Within PBEsol, Y2Pt2Bi (P4/mbm, No. 127) is found to have a volume of 22 Å³ per atom.